Calculated properties

HSE06 on r²SCAN geometries run on amorphous 1:3:6 indium-gallium-zinc oxide, O atom (of a hydroxyl; neighbours Zn at 2.03 Å (which has 5 O), Zn at 2.19 Å (4 O), In at 2.28 Å (6 O); H at 0.982 Å; 0.98 Å from the defect) at an O vacancy holding two H (charge +2; as one H on metal and a hydroxyl; the missing O was bonded to 2 Ga and 1 Zn; nearest metals Ga at 1.8 Å, Ga at 1.9 Å, Zn at 2.6 Å, Zn at 3.2 Å and Ga at 3.4 Å) (remark: such values missed their lab check; a learned potential made the glass) finished: C_Q(¹⁷O) = -5.08 MHz, electric-field-gradient (EFG) asymmetry η = 0.60
LAK on r²SCAN geometries run on amorphous In-Zn oxide (In:Zn = 5:1), O atom (bonded to 3 In; 2.81 Å from the defect) at interstitial H (charge -1; as H on metal; nearest metals In at 1.9 Å, In at 2.0 Å, In at 2.8 Å, Zn at 3.0 Å and In at 3.2 Å) (remark: such values missed their lab check; a learned potential made the glass; usually not the lowest form at this charge; includes a lasting rearrangement of the glass) finished: C_Q(¹⁷O) = 5.06 MHz